(100) rutile vanadium dioxide surface (space group P4₂/mnm), 11.3 Å film
functional: r²SCAN+rVV10
density of states within about 0.2 eV of the Fermi level: 0.337 states/eV per atom
spin polarisation near the Fermi level: 100 %
largest spin moment on one atom: 1.384 μB